DFT results

At the r2SCAN+rVV10 level, the band of the symmetric N-H stretch of hydrogen-bonded NH2 bonded to Ru and Si (one mode per cell) at the reacting site after the step Ru(chd)(CO)3 → Ru(chd)(CO)2* + CO (chd = 1,3-cyclohexadiene) on β-Si3N4(0001) covered with NH2 (6.0 nm⁻²) and NH (6.0 nm⁻²) (cell area 1.5 nm²) (remark: such values missed their lab check in r2SCAN+rVV10; the product may have lower forms) shows a harmonic wavenumber of 3391 cm-1 and a harmonic wavenumber after deuteration (H → D) of 2458 cm-1.

According to B3LYP-D4/C-PCM, the rupture of the Si–N linkage upon H2PO4⁻ attack on Si(OH)3–NHSi(OH)3 (a molecular model of silicon nitride) in aqueous media (3 additional explicit water molecules, 1 M etchant, associative mechanism) (remark: this method missed its lab check; ωB97M-V's Si-N barriers are far below those from measured etch rates) has a free energy difference at 25 °C between the two points that fix the ωB97M-V barrier (upper minus lower) of 64.2 kJ mol⁻¹.

At the rev-vdW-DF2 level, the reaction Pt(CH3)2(CO)2* → Pt(CH3)2(CO)* + CO* on Si-terminated PtSi(011) (axes b < a < c) precovered with 3.8 CH3 per nm² (surface cell area 1.58 nm²) shows a dTS(Pt-C), breaking bond of 3.01 Å, a magnitude of the TS imaginary frequency with the slab atoms held fixed of 62 cm-1, a Q_ads^TS (Bader, net) of -0.94 e and a ZPVE correction to the forward barrier height of -0.04 eV.

At the HSE06 on r2SCAN geometries level, GaN:Sb (P63mc, [Sb] = 1.2×10²¹ cm⁻³, 2.78% of N sites) (neutral dopants arranged periodically, fixed undoped r2SCAN cell, without spin-orbit interaction) (remark: not checked against measurements) shows a conduction band velocity renormalization v/v_undoped at the nominal Fermi level for one electron per dopant (corrected for Brillouin-zone folding) of 0.98, a spectral weight retained by the unfolded CB at the energy that one electron per dopant would fill it to of 88 %, a Sb-projected weight of the conduction band at the EF expected for one electron per dopant of 0.9 % and a projected weight of the undoped conduction band on the atom to be replaced, at the level one electron per dopant would reach of 1.8 %.

According to HSE06-D3(BJ)//r2SCAN+rVV10, the reaction Ga* + 3 HCl(g) + PEt3(g) → Ga vacancy holding 3 H + GaCl3(PEt3)(g) at a top Ga atom (originally bonded to 3 O) on clean β-Ga2O3(010) (1.37 nm² surface cell) (remark: not checked against measurements; the surface is metastable, as it has a lower form) has an overall reaction energy per atom removed of -5.81 eV.

According to BEEF-vdW on rescaled rev-vdW-DF2 geometries, Ga on one Ti site 2.2 Å below the TiN(100) surface (remark: the same calculation in rev-vdW-DF2 missed its lab check on pure metals) has a substitutional incorporation energy (Ga source: gaseous GaH3 minus 3/2 H2, Ti sink: crystalline Ti) of 3.06 eV and a segregation energy E_seg with respect to the same type of site at a depth of 4.2 Å (negative if this site is favoured) of 0.11 eV.

According to r2SCAN+rVV10, (La, Mo) co-doped monoclinic ZrO2 (P21/c) with 12.5% La and 6.25% Mo on the cation sites (zero pressure, one Zr26La4Mo2O64 SQS) (remark: the monoclinic phase is strongly distorted) has an effective coordination number of oxygen of 2.9 and a mean O bond length of 2.110 Å.

According to transition-state theory on r2SCAN+rVV10, the reaction Ge-Se + H2S → Ge-SH + H-Se of one molecule with one Ge-Se bond in amorphous GeSe2 (at one 2.4 Å bond picked for a low transition state, with the attacked Ge bonded to 4 Se, and the leaving Se to 2 Ge at an angle of 81° to the bond) (remark: not checked against measurements; a learned potential made the glass; no tunnelling or back reaction) has a log10 prefactor (s⁻¹, incl. ZPE term, 25 °C) of 12.9, a log₁₀ k (k in s⁻¹, from the reactant complex, 400 °C) of 4.4, a log10 per-bond rate (s⁻¹, equilibrated with 1 bar of gas, 400 °C) of 0.4, a log10 prefactor (s⁻¹, incl. ZPE term, 400 °C) of 12.3, a log₁₀ k (k in s⁻¹, from the reactant complex, 900 °C) of 7.6 and a log10 per-bond rate (s⁻¹, equilibrated with 1 bar of gas, 900 °C) of 2.6.

At the r2SCAN on HSE06 geometries level, Mg on Hf's site next to Nb on Hf's site in monoclinic HfO2 (P21/c) (charge -2, spin 1/2, about C1 symmetry, nucleus: Hf with 7 O at 2.05 to 2.25 Å, 3.39 Å from the atom with the most spin) (remark: hardly checked against measurements for such a metal; the isotropic part lacks core polarization) shows a Hf-177 isotropic HFCC of 3.67 MHz and a ¹⁷⁷Hf dipolar HFC A_dip (A∥ = A_iso + 2A_dip) of 0.53 MHz.

According to HSE06 ΔSCF on r2SCAN+rVV10 geometries, a C atom (in C6H6N; bonded to H and 2 C, and to Y of the surface; one of 2 alike) of the adsorbed product of the step OH* + aniline → NHPh* + H2O on Y2O3(111) (bixbyite, hydroxylated, bridging OH: 3.1 nm⁻²) (coverage 0.52 × 10¹⁴ cm⁻²) (remark: not checked against measurements; the product may have lower forms) has a core-level C 1s binding-energy shift (relative to C bonded to H and 2 C in gaseous aniline, C-C 1.39 to 1.40 Å) of -1.54 eV.

According to DD-PBE0 on HSE06 geometries, Mg_{Al}–V_{N} in wurtzite AlN (P6_3mc) (charge -1, spin 1/2, about Cs symmetry, nucleus: N with 4 Al at 1.88 to 1.90 Å, 1.9 Å from the atom with the most spin) has a ¹⁴N isotropic hyperfine coupling constant of 25.5 MHz, a ¹⁴N anisotropic hyperfine constant b (A∥ = a + 2b) of 2.34 MHz, a ¹⁴N nuclear quadrupole coupling constant of -0.07 MHz and an integrated spin magnetization in the atom's Voronoi volume of 0.053 electrons.

According to PBEsol on r2SCAN+rVV10 geometries, a shorted capacitor of wurtzite Al0.67Sc0.33N (0001) on Pt(111) and under Pd(111) (8 cation planes thick, ordered alloy with zigzag chains of the rarer cation, fcc Pt and fcc Pd strained to fit the film, abrupt single-domain model, polarized toward the top interface) (remark: not checked against measurements) has an Ez in the film (+z along the out-of-plane polarization) of 0.0 MV/cm.

According to rev-vdW-DF2, an ordered monolayer of the carboxylic acid C12H22O2 (R-COOH → RCOO* + H*, R = undec-10-enyl, H* on a surface anion) on bare monoclinic ZrO2(-111) (2.25 molecules per nm², 1 per cell) (remark: not checked against measurements) has a per-molecule reaction energy ΔEr (from the uncoated surface and gaseous reactant, ΔEr < 0 favorable) of -3.07 eV and a monolayer formation energy per unit area from the uncoated surface and the gas (negative if favourable) of -6.9 eV/nm².

According to DFT (r2SCAN), an O atom (bonded to 1 In, 2 Ga and 1 Zn; 3.88 Å from the defect) at an O vacancy with one H 2.4 Å away (charge -1; as H on metal; the missing O was bonded to 3 Ga; the metals nearest to the vacant site are Ga at 1.4 Å, Zn at 2.0 Å, Ga at 2.3 Å, Zn at 3.0 Å and Ga at 3.2 Å) in amorphous multicomponent oxide with In, Ga and Zn cations in a mole ratio of 1:2:1 (remark: not checked against measurements; a learned potential made the glass; metals trap two of the electrons, and in HSE06 such forms are almost never as stable as charge +1; without the cell's charged background, about 0.2 eV higher per unit of positive charge; with the core hole its sign may differ) has an initial-state contribution to the O 1s binding energy shift from the average over O atoms in the defect-free film of 0.06 eV and an initial-state contribution to the O 1s binding energy shift, referenced to the same atom with no defect present of -0.06 eV.

According to rev-vdW-DF2, CH3 on Rh(111) with 1.9 preadsorbed MeCp ligands per nm² (surface cell area 1.57 nm²) (remark: this method missed its lab check on clean surfaces) has an E_ads (negative if bound) of -1.99 eV.

At the rev-vdW-DF2 level, atomic P at the stepped Ir(211) surface (1.4 P/nm², most stable site) shows a lowest of the three vibrational frequencies of P (host atoms fixed) of 185 cm-1, a P vibrational frequency (second highest of three modes, frozen lattice) of 227 cm-1 and a ν_max(P) (highest of 3 modes, fixed host) of 295 cm-1.